cadmium iodide CdI2 in #156
functional: r²SCAN+rVV10
E above hull: 0.0 meV atom⁻¹
E_coh per atom: 2.12 eV atom⁻¹
ρ: 5.65 g/cm^3
formation energy per atom including spin-orbit coupling: -0.696 eV atom⁻¹
measured: CdI2 (phase not stated): cohesive energy 1.82 eV per atom (heats of formation), formation enthalpy -48.4 kcal/mol (298 K); CdI2 (α, hexagonal): density 5.67 g/cm³ (303 K)